DFT results

Task: estimate the r2SCAN result for trigonal KNa₃Th₂P₄ (space group P3̄m1, trigonal).
Answer: density 4.33 g/cm3, E_hull (compound itself excluded from the hull) 30 meV per atom and E_coh 3.95 eV/atom

Task: estimate the r2SCAN result for NaAlMo2O8 (space group C2/c).
Answer: density 3.66 g/cm3, E_hull (compound itself excluded from the hull) -2 meV per atom and E_coh 5.63 eV/atom
Experiment gives it a density of 3.638 g/cm³ (monoclinic, theoretical density from crystal structure).

Q: What does r2SCAN give for cubic MgZn (space group Fd3̄m, cubic) (nonmagnetic calculation)?
A: The density is 4.33 g/cm3, the E_coh is 1.55 eV/atom and the electronic DOS g(E_F) is 0.307 per eV per atom.

Task: estimate the r2SCAN result for rhombohedral Ra₄Sr₂Al₉ (space group R3̄m, rhombohedral).
Answer: density 4.87 g/cm3, E_hull (compound itself excluded from the hull) 34 meV per atom, E_coh 2.98 eV/atom and electronic DOS g(E_F) 0.48 per eV per atom

Task: estimate the r2SCAN+rVV10 result for rhombohedral Sr₂BiI (space group R3̄m, rhombohedral).
Answer: density 5.27 g/cm3, E_hull (compound itself excluded from the hull) 14 meV per atom and E_coh 3.44 eV/atom

Q: What does r2SCAN+rVV10 give for hexagonal Ba₃MgS₃Cl₂ (space group P6₃/mcm, hexagonal)?
A: The density is 4.12 g/cm3, the E_hull (compound itself excluded from the hull) is 102 meV per atom and the E_coh is 4.63 eV/atom.

Q: What does r2SCAN give for tetragonal LiLuO₂ (space group I4₁/amd, tetragonal)?
A: The density is 7.45 g/cm3, the E_hull (compound itself excluded from the hull) is 8 meV per atom and the E_coh is 6.03 eV/atom.

Q: What does optB86b-vdW give for triclinic Pb(AsF₆)F₃ (space group P1̄, triclinic)?
A: The density is 4.96 g/cm3 and the E_hull (compound itself excluded from the hull) is 20 meV per atom.

Task: estimate the r2SCAN+rVV10 result for rhombohedral Na₂Sn(OH)₆ (space group R3̄, rhombohedral).
Answer: density 3.19 g/cm3, E_hull (compound itself excluded from the hull) 9 meV per atom and E_coh 3.91 eV/atom
In experiments on it, the density is 3.03 g/cm³ (given as specific gravity).

Q: What does r2SCAN+rVV10 give for Ag2TaSbO6 (space group R-3)?
A: The density is 8.62 g/cm3 and the E_coh is 5.17 eV/atom.

Q: What does r2SCAN give for Ca2SiO4 (space group Fddd)?
A: The density is 3.12 g/cm3, the E_hull (compound itself excluded from the hull) is 20 meV per atom and the E_coh is 6.19 eV/atom.
Measurements on Ca2SiO4 (II, orthorhombic) find a density of 3.28 g/cm³ (298 K).

Task: estimate the r2SCAN result for monoclinic Ra₂Pd₂PtTl (space group Cm, monoclinic).
Answer: density 10.20 g/cm3, E_coh 3.65 eV/atom and electronic DOS g(E_F) 0.371 per eV per atom

Q: What does r2SCAN give for monoclinic Mo₂N₃ (space group C2/m, monoclinic)?
A: The density is 7.79 g/cm3, the E_coh is 5.63 eV/atom and the electronic DOS g(E_F) is 0.04 per eV per atom.

Task: estimate the PBE result for tetragonal CsRuAs (space group P4/nmm, tetragonal).
Answer: density 4.72 g/cm3, E_hull (compound itself excluded from the hull) -36 meV per atom, E_coh 3.84 eV/atom and electronic DOS g(E_F) 0.58 per eV per atom

Q: What does r2SCAN give for orthorhombic FeS₂?
A: The density is 4.93 g/cm3, the E_hull (compound itself excluded from the hull) is -94 meV per atom and the E_coh is 4.04 eV/atom.
When FeS2 (Pnnm) is measured, the density is 4.9 g/cm³ (marcasite, specific gravity) and the cohesive energy is 3.92 eV per atom (marcasite).

Q: What does r2SCAN give for YCuSe2 (space group P2/m)?
A: The density is 5.58 g/cm3, the E_hull (compound itself excluded from the hull) is 7 meV per atom and the E_coh is 4.69 eV/atom.
In experiments on YCuSe2 (trigonal, P-3), the density is 5.57 g/cm³ (X-ray).

Q: What does r2SCAN give for monoclinic Rb₅GdO₄ (space group P2₁/m, monoclinic)?
A: The density is 4.66 g/cm3, the E_hull (compound itself excluded from the hull) is 1 meV per atom and the E_coh is 3.69 eV/atom.

Task: estimate the PBE result for orthorhombic CeSi (space group Cmcm, orthorhombic).
Answer: density 5.95 g/cm3, E_hull (compound itself excluded from the hull) 30 meV per atom, E_coh 5.12 eV/atom and electronic DOS g(E_F) 2.73 per eV per atom
As measured, CeSi (Pnma) has a density of 5.694 g/cm³ (X-ray).

Task: estimate the r2SCAN+rVV10 result for tetragonal Ga₄SbAs₃ (space group I4̄2m, tetragonal).
Answer: density 5.43 g/cm3, E_hull (compound itself excluded from the hull) 19 meV per atom and E_coh 3.38 eV/atom

Task: estimate the PBE result for trigonal Ba₂Ca₉Sb₆ (space group P3̄1m, trigonal).
Answer: density 3.80 g/cm3, E_hull (compound itself excluded from the hull) 71 meV per atom, E_coh 3.08 eV/atom and electronic DOS g(E_F) 0.23 per eV per atom

Task: estimate the r2SCAN result for AlSi34BC34N2 (space group P3m1).
Answer: density 3.22 g/cm3, E_hull (compound itself excluded from the hull) 44 meV per atom and E_coh 6.39 eV/atom

Task: estimate the PBE result for cubic AcPt (space group Pm3̄m, cubic).
Answer: density 12.89 g/cm3, E_hull (compound itself excluded from the hull) 145 meV per atom, E_coh 5.60 eV/atom and electronic DOS g(E_F) 0.67 per eV per atom